First-principles data

Calculations on a Zn atom (bonded to 2 O; to 3 O without the defect; 1.39 Å from the defect) at an O vacancy holding one H (charge -1; as H on metal; the missing O was bonded to 3 In and 1 Ga; nearest metals Zn at 1.4 Å, In at 1.8 Å, In at 2.3 Å, Ga at 3.0 Å and Ga at 3.5 Å) in a-InGaZnO4 at a low density of 5.53 g/cm³ with HSE06 on r2SCAN geometries (remark: such values missed their lab check; a learned potential made the glass; metals trap two of the electrons, and in HSE06 such forms are almost never as stable as charge +1; includes a lasting rearrangement of the glass) yield a C_Q (e²qQ/h) of ⁶⁷Zn of 31.0 MHz. Calculations on a Zn atom (bonded to 4 O; 2.75 Å from the defect) at an O vacancy holding two H (charge +2; as one H on metal and a hydroxyl; the missing O was bonded to 3 In and 1 Zn; nearest metals Zn at 2.1 Å, In at 2.1 Å, In at 2.2 Å, In at 2.7 Å and Zn at 2.8 Å) in amorphous In-Zn oxide (In:Zn = 1:3) with LAK on r2SCAN geometries (remark: such values missed their lab check; a learned potential made the glass) yield a C_Q (e²qQ/h) of ⁶⁷Zn of 16.8 MHz.